{"formula": "Mg2SnSiP4", "sg": "I-4", "xc": "HSE06", "lowest zone-center optical phonon frequency (negative if imaginary) [cm⁻¹]": 110.7}
{"formula": "Sn5CdS6", "sg": "C2/m", "xc": "HSE06", "volume [Å3/atom]": 24.3}
{"formula": "Pb5Se3Te2", "sg": "Immm", "case": "at 1 GPa", "xc": "r²SCAN", "lattice parameter along the a axis [Å]": 4.438, "b lattice parameter [Å]": 6.297, "unit-cell edge length c [Å]": 22.18, "theoretical density [g/cm³]": 8.186, "mean nearest-neighbor separation [Å]": 3.097, "minimum first-shell distance around Se [Å]": 3.052}
{"formula": "Mn2As3P5", "sg": "P1", "xc": "SevenNet-l3i5 (machine-learned potential)", "remark": "doubtful", "ΔH_mix relative to MnP4 (P-1) and MnAs4 (P-1) [meV per atom]": 26.36}
{"formula": "SrCuPtSn2", "sg": "I-4m2", "case": "on the lattice of SrCuPtGe2", "xc": "optPBE-vdW", "calculated band gap [eV]": 0.00}
{"formula": "Cs2Rb2Au2AsP", "sg": "Pm", "xc": "PBEsol", "remark": "doubtful", "ε(0)": 14.0}
{"formula": "W3N2", "sg": "R-3m", "xc": "SevenNet-0 (machine-learned potential)", "remark": "without LO-TO splitting", "ω_max(Γ) [cm⁻¹]": 630}
{"formula": "Mg3Y2La", "sg": "P4/mmm", "xc": "PBEsol", "B_0 [GPa]": 41}
{"formula": "Be3Zn2SeTe4", "sg": "R3m", "case": "-2.25% uniaxial strain along [11-20], other dimensions held", "xc": "r2SCANh", "calculated band gap [eV]": 2.20}
{"formula": "Al5N2P2As", "sg": "R3m", "case": "-1% uniaxial strain along [1-100]", "xc": "r2SCAN+rVV10", "volume [Å3/atom]": 16.4}
{"formula": "rock salt SnSe", "sg": "Fm-3m", "case": "+2.4% uniaxial strain along [110], other dimensions held", "xc": "PET-OMAD-S (machine-learned potential)", "remark": "without LO-TO splitting", "ω_max(Γ) [cm⁻¹]": 22}
{"formula": "AcHgO6I", "sg": "P312", "case": "-3% biaxial strain in the (0001) plane", "xc": "r2SCAN+D3(BJ)", "calculated lowest direct bandgap [eV]": 2.292}
{"formula": "Ga5As4Sb", "sg": "R3m", "case": "at 1.5 GPa", "xc": "HSE06", "calculated lowest direct bandgap [eV]": 0.528}
{"formula": "Sc2TaC2", "sg": "C2/c", "xc": "r2SCAN+SOC", "formation energy [eV atom⁻¹]": -0.78}
{"formula": "ZrHf2Se4Te2", "sg": "P3m1", "case": "on the lattice of ZrPt2Se4Te2", "xc": "r2SCAN+D3(BJ)", "remark": "without LO-TO splitting", "ω_max(Γ) [cm⁻¹]": 256}
{"formula": "wurtzite InSb", "case": "+5.4% shear strain between [1-100] and [0001]", "xc": "rev-vdW-DF2", "lowest zone-center optical phonon frequency (negative if imaginary) [cm⁻¹]": 26.35}
{"formula": "Zr2SiPTe2", "sg": "P-4m2", "xc": "HSE06+D3(BJ)", "calculated band gap [eV]": 0.00}
{"formula": "Ni2MnCu", "sg": "C2/c", "xc": "r²SCAN", "remark": "not the ground state", "magnetization M [μB per atom]": 1.24}
{"formula": "TlHgInCl6", "sg": "P312", "xc": "LAK", "remark": "doubtful: it includes the strain energy of another functional's geometry", "formation energy [eV atom⁻¹]": -1.23}
{"formula": "RbBaSrO6Br", "sg": "R3m", "xc": "PBEsol", "volume [Å3/atom]": 16.9}
{"formula": "CsSiTe3", "sg": "P-1", "xc": "PBEsol", "formation energy [eV atom⁻¹]": -0.45}
{"formula": "BaHfRuAs2", "sg": "I-4m2", "xc": "HSE06", "electronic DOS in a window of about ±0.2 eV centered on the Fermi energy [states/eV per atom]": 0.427}
{"formula": "ScGeO", "sg": "P4/nmm", "xc": "PBEsol", "ħω_p (directional average) [eV]": 5.461, "unscreened plasma energy in the basal plane [eV]": 6.401, "c-axis Drude plasma frequency [eV]": 2.743, "mean ρ_0 × λ over crystal directions [10⁻¹⁶ Ω m²]": 10.97, "basal-plane resistivity scaling figure of merit (ρ_0λ) [10⁻¹⁶ Ω m²]": 8.217, "out-of-plane (c-axis) ρλ product [10⁻¹⁶ Ω m²]": 33.39}
{"formula": "Ti2Sn3S7Se3", "sg": "P3m1", "case": "-0.75% uniaxial strain along [11-20]", "xc": "PET-OMAD-S+D3(BJ) (machine-learned potential)", "remark": "doubtful", "lowest zone-center optical phonon frequency (negative if imaginary) [cm⁻¹]": 20.43}